Computed values

Crystal	Space group	Case	Functional	Remark	Result
amorphous 2:1:1 indium-gallium-zinc oxide	-	Ga atom (bonded to 4 O at 1.82 to 1.87 Å), quenched structure 2, no defects	r²SCAN with semicore states	such values missed their lab check; a learned potential made the glass	⁷¹Ga QCC (C_Q) -12.8 MHz
Pt (platinum)	Fm-3m	Re on Pt's site at the intrinsic stacking fault on (111)	RPBE on r²SCAN geometries	not checked against measurements	segregation energy at the site closest to the fault plane (negative = bound) -0.037 eV
isolated neutral Sr–Nb diatomic system	-	lowest-lying state found, unrestricted orbitals	scalar-relativistic r²SCAN	-	⟨S^2⟩ at 1.3 Å separation 3.76; ⟨S^2⟩ at 1.4 Å separation 3.76; ⟨S^2⟩ at 1.5 Å separation 3.77; ⟨S^2⟩ at 1.6 Å separation 3.77; ⟨S^2⟩ at 1.8 Å separation 3.80; ⟨S^2⟩ at 2 Å separation 8.84
bilayer of α-In2Se3 (fourfold side down) in AbBcA CbBaC stacking	-	stacking order: bottom → top, anions: uppercase	r²SCAN+rVV10	not checked against measurements; rough, as the gap is nearly or fully closed; a layer's own planes slip at some shifts, so it may keep its form only by symmetry	E_VBM − E_vac(top) at 0.30 of the way from Γ to M -6.704 eV; layer-resolved VBM weight (layer 1, numbered bottom to top) 0.00 %; layer-resolved VBM weight (layer 2, numbered bottom to top) 100 %; CBM energy at the Γ point referenced to the top-surface vacuum level -6.637 eV; contribution of layer 1 from the bottom to the conduction band minimum 92 %; contribution of layer 2 from the bottom to the conduction band minimum 8 %